r2SCAN+D3(BJ) predicts that W3S4Se2 (No. 8) has a unit-cell edge length a of 15.67 Å, a lattice parameter b of 3.213 Å, a length of lattice vector c of 7.320 Å, a calculated density of 8.218 g/cm^3, a mean nearest-neighbour (NN) spacing of 2.431 Å and a conventional unit cell angle β of 113.3 °.
DFT-PBE predicts that the Pb2SSe(11-20) surface (No. 166) (8.6 Å slab) has an ionization potential of 4.70 eV.
PET-OMat-S (machine-learned potential) predicts that a cadmium atom occupying a lithium lattice site (Cd_Li) in Ta2LiNaO6 (No. 146) (site fraction 1/4) has an energy of substitution of 2.85 eV.
DFT (r2SCAN) gives Bi3Th5 (No. 193) a density of states within about 0.4 eV of the Fermi energy of 1.109 states/eV per atom.
PBE0 gives the ScPO4(100) surface (No. 82) (14.3 Å slab) an ionization potential of 8.34 eV.
DFT-PBE predicts that the (11-20) surface of IrPtAu2 (P-6m2) (8.3 Å film) has an E_vac − EF of 5.06 eV.
PBE+D3(BJ) gives a nanosheet of MoWS2Se2 (No. 8) (1 monolayer) a formation enthalpy of -0.71 eV/atom.
DFT (r2SCAN) predicts that a neutral copper vacancy (V_Cu) in Al4CuIr (No. 97) (24-site supercell) has a mean outward relaxation of the nearest neighbours around the defect of -0.031 Å and a maximum displacement of a host atom from its unrelaxed position of 0.048 Å.
PET-MAD-S 1.6 (machine-learned potential) gives the Ta3B4(010) surface (No. 71) (4.9 Å slab) a surface energy σ of 3.95 J/m2.
DFT (r2SCAN) predicts that the Tl2As2TiS6(10-10) surface (No. 147) (11.4 Å slab) has an ionization potential of 5.14 eV.
DFT-PBEsol predicts that the WHfC(11-20) surface (No. 156) (6.2 Å slab) has a surface energy σ of 3.27 J/m2.
PET-OMat-S (machine-learned potential) predicts that a neutral Si-on-Zn antisite in ZnSiN2 (R-3m) (28-atom cell, from the pure elements) has an energy of formation of 1.79 eV.
DFT-PBEsol gives Si6Sn5Ge (No. 8) a formation enthalpy of 0.10 eV/atom.
SevenNet-l3i5 (machine-learned potential) gives the (001) surface of MoAl12 (Im-3) (7.5 Å film) a surface energy σ of 0.98 J/m2.
DFT-PBEsol predicts that the zinc blende SnGe(110) surface (8.6-Å-thick slab passivated with hydrogen) has an ionization potential of 4.47 eV.
DFT-PBEsol gives Sn substituting for Al (site 4 of 5) in Nb2Rh5Cu2Al5 (P4mm) (10% Sn) (remark: doubtful: the average over energy may be far from the value at the Fermi level itself, and can even change the other way) a density of states within about 0.4 eV of the Fermi energy of 0.439 states/eV per atom.